Calculated properties

When the reaction Si-H* + BuSH → Si-SBu* + H2 (BuSH = butanethiol) on low-cristobalite SiO<sub>2</sub>(101) carrying 4.9 Si-H moieties per nm² (1.63 nm² periodic slab, gas held at 10 Pa) is calculated with transition-state theory on optB88-vdW//r2SCAN+rVV10 (remark: r2SCAN+rVV10 missed its lab check on sticking probabilities), the log10 of the net rate per site in s⁻¹, ignoring competing reactions (150 °C) is -18.2, the log10 of the net rate per site in s⁻¹, ignoring competing reactions (250 °C) is -14.9, the log10 of the net rate per site in s⁻¹, ignoring competing reactions (350 °C) is -12.6 and the log10 of the net rate per site in s⁻¹, ignoring competing reactions (450 °C) is -10.9.